DFT results

With HSE06 on r2SCAN geometries, we obtain for a Ga atom (bonded to 4 O at 1.78 to 1.87 Å) in amorphous mixed oxide of indium, gallium and zinc in the atomic proportions 2:3:1 (quenched structure 1, no defects) (remark: such values missed their lab check; a learned potential made the glass) a ⁷¹Ga C_Q of -19.6 MHz.
Calculations on the ion-pair process e⁻ + Ni(CO)(PH3) → [Ni(PH3)]⁻ + [CO]⁺ + e⁻ (gas phase) with B2GP-PLYP-D3(BJ)//ωB97X-D3(BJ) (remark: not checked against measurements; the double hybrid and the other functionals disagree) yield a thermochemical threshold at 0 K of 17.33 eV.
Calculations on the reaction HF(g) → HF(surface, split or whole) on rearranged form of amorphous SiO2 with F, after adsorbing 2.8 HF per nm² (1.45 nm² cell) with (RPA+rSE)@PBEsol//r2SCAN+rVV10 (remark: not checked against measurements; a rebuilt layer, which a real surface needn't reach; one patch of a glass that a learned potential made) yield a mean energy of reaction for building up this coverage from zero of -0.76 eV.
With detailed balance with unit sticking on optB88-vdW//rev-vdW-DF2, we obtain for CH3C(O)CHO(ads) on Cu(111) (remark: the same calculation in rev-vdW-DF2 missed its lab check on binding energies) a log10 of the desorption rate constant in s⁻¹ at 200 °C of 6.9, a log10 of the desorption rate constant in s⁻¹ at 300 °C of 8.9 and a log10 of the desorption rate constant in s⁻¹ at 400 °C of 10.3.